the Hf₂TiCrC₄(010) surface (space group C2/m) (7.8 Å thick film) was studied in DFT (r2SCAN), where its net moment equals 0.13 μB/atom. Within DFT-PBEsol, the (10-10) surface of IrCo4Pt (space group P-3m1) (6.8 Å film) is found to have a net moment of 1.29 μB/atom. Within DFT-PBEsol, the Ni₂PtF₈(100) surface (space group C2/m) (9.2 Å thick film) (remark: not the ground state) is found to have a net moment of 0.36 μB/atom. A two-dimensional (2D) nanosheet of Co₃NiO₈ (space group R-3m) (layer number N = 1) was studied in hybrid DFT (HSE06), where its net moment equals 0.25 μB/atom. Within WC, RbK₂OsO₄ (space group I-4m2) is found to have a net moment of 0.12 μB/atom. Within hybrid DFT (HSE06), the FeCo₆Pd(11-20) surface (space group P3m1) (6.3 Å thick film) (remark: doubtful: the run may have ended in a false, metastable or unconverged electronic or spin state) is found to have a net moment of 1.92 μB/atom. the TaFeSi(100) surface (space group Pnma) (6.1 Å thick film) was studied in hybrid DFT (HSE06), where its net moment equals 0.88 μB/atom. Within optB86b-vdW, MnNiSn (space group F-43m) is found to have a net moment of 1.10 μB/atom.